DFT results

## gas-phase dissociative ionization e⁻ + TiCp(OMe)3 → TiCp(OMe)2⁺ + OCH3 + 2 e⁻
ωB97M-V//ωB97X-D3(BJ) results
remark: not checked against measurements
reaction threshold energy from thermochemistry at 0 K: 9.87 eV